Simulation summary

Within RPBE on r2SCAN geometries, manganese diffusion by exchange with a vacancy in Al3Ti (I4/mmm, #139) (Mn_Al + V_Al start, lowest-energy pair with Mn on the Ti site, rich limits from the elemental phases or spontaneous vacancy formation, competing phases ignored) (remark: the same calculation in r2SCAN missed its lab check; a lower, disordered structure isn't counted; an upper bound; diffusion in real samples may be far faster) is found to have a Q with thermal equilibrium vacancies (Ti-rich limit) of 2.52 eV and a Q with thermal equilibrium vacancies (Al-rich limit) of 3.04 eV.